When stannite Cu2ZnGeS4 (I-42m) is calculated with PET-OMat-S (machine-learned potential), the mean atomic volume is 19 A^3/atom.